DFT results

compound  symmetry  system  method  remark  result
ordered Hf0.5Zr0.5O2  Pc  (Y_Hf–N_O) defect complex, polar orthorhombic phase, Hf and Zr in alternate (001) planes, charge 0, on the O site with 2 Zr at 2.04 to 2.16 Å and 1 Hf at 2.13 Å, atom: Y with 7 O at 2.17 to 3.02 Å and 1 N at 2.40 Å, part of the defect  HSE06 ΔSCF on r²SCAN geometries  such values missed their lab check, which had only other elements  Y 3d binding energy minus that of yttrium substituting for hafnium in charge state -1 0.17 eV
monoclinic HfO2  P21/c  C on O's site next to Y on Hf's site, charge +3, on the O site with 3 Hf at 2.04 to 2.14 Å, atom: Y with 6 O at 2.15 to 2.35 Å and 1 C at 2.70 Å, part of the defect  r²SCAN ΔSCF  such values missed their lab check, which had only other elements  Y 3d binding energy minus that of yttrium substituting for hafnium in charge state -1 1.42 eV; initial-state term of ΔEB(Y 3d) (reference: Y on the Hf site, defect charge -1) 1.47 eV; final-state contribution to the Y 3d core-level shift relative to Y on the Hf site in charge state -1 -0.05 eV
zircon-type hafnium silicate  -  (Y_Hf–Si_Hf) defect complex, charge -1, atom: Y with 8 O at 2.17 to 2.49 Å, part of the defect  PBEsol ΔSCF on r²SCAN geometries  such values missed their lab check, which had only other elements  Y 3d binding energy minus that of yttrium substituting for hafnium in charge state -1 0.12 eV